compound; system; functional; remark; result
amorphous InGaZnO4 (cooled at 270 K/ps); O atom (bonded to 2 In and 2 Ga at 1.89 to 2.25 Å), defect-free, quenched sample 2; r²SCAN with semicore states; "such values missed their lab check; a learned potential made the glass"; quadrupole coupling C_Q of ¹⁷O 2.85 MHz
amorphous SiO2 with 4.1 OH per nm²; "C atom (in C3H9OSi; bonded to 3 H and O) of the adsorbed product of the step O-H* + SiMe3(OMe) → O-SiMe2(OMe)* + CH4, coverage 0.69 per nm²"; r²SCAN on r²SCAN+rVV10 geometries; "one small patch, and a learned potential made the glass; the surface is metastable, as it has a lower form; the product may have lower forms"; "Bader charge of C (ground state) 0.55 e; Bader charge of C (with the core hole, counting its charge) -0.58 e; adsorbate's gain of Bader electrons with the core hole (which overstates the charge transfer) 0.07"